{"compound": "surface obtained from hydroxylated MgO(111) (13.1 bridging OH per nm²) by 6.6 OH-to-F substitutions per nm²", "system": "reaction OH(surface) + 1/2 F2(g) → F(surface) + 1/2 O2(g) + 1/2 H2(g), 0.92 nm² slab cell", "method": "rev-vdW-DF2//r2SCAN+rVV10", "remark": "not checked against measurements", "coverage-averaged reaction energy, 0 → this coverage [eV]": -1.10}
{"compound": "aqueous [Mn(CH2N5)(OH)(H2O)4] complex", "system": "octahedral, sextet, ligand bound by 1 ring N; ligand, in any protonation state: 5-aminotetrazolate", "method": "B3LYP-D4/C-PCM with 12 explicit outer waters", "avg. d(Mn–N_ring) [Å]": 2.245, "average Mn–O(hydroxide) bond length [Å]": 2.099, "average manganese–water bond length [Å]": 2.281, "n_HB donated to outer-shell waters": 7, "no. of H-bonds accepted from outer H₂O": 8}
{"compound": "the reactant complex of the gas-phase oxidative addition NiCl2 + SiH2Cl2 → NiH(SiHCl2)Cl2", "system": "triplet", "method": "ωB97M-V//ωB97X-D3(BJ)", "remark": "not checked against measurements", "enthalpy relative to the separated reactants at 298 K [kJ/mol]": -41.3}
{"compound": "CoSi2", "space_group": "No. 225", "system": "off-center substitutional O at the Si site", "method": "DFT-PBEsol", "remark": "not checked against measurements", "formation energy relative to the most stable O site in the extreme Co-rich limit, where a native defect has zero formation energy [eV]": 1.75}
{"compound": "V at the coincidence interface of Ru(0001) with Ti-terminated TiN(111)", "system": "one solute atom per 1.01 nm², matched at 16:13 surface cells, rotated by 13.9°, TiN strained by 0.3% and 0.3%", "method": "RPBE", "remark": "the same calculation in r2SCAN missed its lab check; an idealized interface, with no sites tried inside the TiN; the conductor would break within itself first", "free-surface minus interface segregation energy per solute atom (Rice-Wang, negative = embrittling), with the solute on the Ru fracture surface [eV]": -0.41}
{"compound": "intralayer interstitial Ru in free-standing monolayer WSe2 (2H phase)", "method": "dielectric-dependent range-separated hybrid r2SCAN", "preferred charge state when the Fermi level lies at the middle of the band gap [e]": 0.00, "highest thermodynamically stable charge state [e]": 1, "most negative stable charge state [e]": -1}
{"compound": "In-Zn-O in the amorphous phase (In:Zn at. ratio 2:1)", "system": "In atom (bonded to 6 O; 3.47 Å from the defect) at interstitial H (charge -1; as a hydroxyl; nearest metals Zn at 2.3 Å, In at 2.5 Å, In at 2.7 Å, In at 2.8 Å and In at 2.9 Å)", "method": "DFT-r2SCAN", "remark": "not checked against measurements; a learned potential made the glass; it may ionize in a larger cell; metals trap two of the electrons, and in HSE06 such forms are almost never as stable as charge +1; without the cell's charged background, about 0.2 eV higher per unit of positive charge; with the core hole its sign may differ", "In 1s binding energy shift in the initial-state approximation, relative to the In mean in the pristine film [eV]": 0.03, "initial-state In 1s core-level binding energy shift relative to the same atom in the defect-free structure [eV]": -0.06}
{"compound": "wurtzite AlN", "system": "(Si(Al)–V(Al)) defect complex, overall spin moment 2 μB when the defect charge is +2, 3 μB when it is +1, metastable arrangement when it is +2", "method": "DFT-r2SCAN", "remark": "may be a broken-symmetry spin state; the spin is unsure; the pair isn't bound at some charges; one charge would lose its carrier to a band; this method missed its lab check", "(2+/+) level relative to the valence band maximum [eV]": -0.35, "(2+/+) level's depth below the conduction band minimum [eV]": 5.25}